compound & space group & theory & result \\
\hline
Sn4AsI2Br3 & C2/m & HSE06 hybrid DFT & mean I–neighbor distance (3 nearest neighbors) 3.142 angstrom; mean Br–neighbor distance (3 nearest neighbors) 3.068 angstrom \\
Ca2CdI6 & No. 12 & r²SCAN+D3(BJ) & mean I–neighbor distance (3 nearest neighbors) 3.088 angstrom \\
Ti2HgI4 & No. 12 & r2SCAN meta-GGA & mean I–neighbor distance (3 nearest neighbors) 2.871 angstrom \\
Li2TeIBr5 & No. 8 & HSE06+D3 & mean I–neighbor distance (3 nearest neighbors) 2.975 angstrom; mean Br–neighbor distance (3 nearest neighbors) 2.730 angstrom \\
Ca2CdIBr5 & No. 8 & r²SCAN+D3(BJ) & mean I–neighbor distance (3 nearest neighbors) 3.009 angstrom; mean Br–neighbor distance (3 nearest neighbors) 2.874 angstrom \\